DFT results

Task: estimate the r²SCAN result for Ti₄Ge₃N₈ in R3̄m.
Answer: shear modulus μ 86.6 GPa and modulus of elasticity 209 GPa

Task: estimate the HSE06 result for Ga3O3(PO4) in R3m.
Answer: calculated bandgap energy 5.43 eV

When AuCu (tetra-auricupride, P4/mmm) is measured, the density is 15.03 g/cm³.
Q: What does r²SCAN give for AuCu in I4₁/amd?
A: The theoretical density is 14.77 g/cc, the signed distance to the hull of all other phases (positive above) is 21 meV atom⁻¹, the atomization energy per atom is 3.69 eV atom⁻¹ and the D(EF) is 0.28 per eV per atom.

Task: estimate the r2SCAN+rVV10 result for Sn₃Cd₄PbLi₈Te₁₆ in P4̄m2.
Answer: formation energy from the elements -0.62 eV atom⁻¹

Q: What does r2SCAN+rVV10 give for HfOSe in P4/nmm?
A: The calculated bandgap energy is 1.30 eV.

Task: estimate the HSE06 result for Ta₁₇TiMnLi₁₇O₃₆ in Cm.
Answer: calculated bandgap energy 2.45 eV

Q: What does HSE06 give for AlSiTe in R-3m?
A: The calculated bandgap energy is 1.54 eV.

Q: What does r2SCAN+U give for MnHgO₃ in P1̄?
A: The compression modulus is 129 GPa.

Task: estimate the r2SCAN+rVV10 result for In₂SCl₄ in P1̄.
Answer: formation energy from the elements -1.29 eV atom⁻¹

Q: What does HSE06 (on a learned potential's structures, which DFT didn't relax again where its forces were small, with any size correction from that potential's own relaxations, and in HSE06's lattice) give for karrooite (MgTi2O5) in Cmcm?
A: The Em (H_i, lowest-barrier path, HSE06) is 0.52 eV.

Task: estimate the r2SCAN+rVV10 result for Ac₃CsSb₂S₂ in R3̄m.
Answer: compression modulus 42 GPa

Task: estimate the r²SCAN result for Sn₂TaTi₂C₂ in P3̄m1.
Answer: formation energy from the elements -0.65 eV atom⁻¹

Task: estimate the r²SCAN result for Ta₈Ti₈CsC₈P₄Se₈ in P6̄m2.
Answer: theoretical density 7.06 g/cc, signed distance to the hull of all other phases (positive above) 57 meV atom⁻¹, atomization energy per atom 6.36 eV atom⁻¹ and D(EF) 0.36 per eV per atom

Q: What does r²SCAN give for GaMn₃C in Cmcm?
A: The formation energy from the elements is -0.18 eV atom⁻¹.

Task: estimate the HSE06+D3 result for Cu₃LaSeS₂ in Pnma.
Answer: net spin moment 0.00 μB/atom

Q: What does r²SCAN give for the (010) surface of Ta2O5 in Pmmn?
A: The surface formation energy is 0.82 J m-2.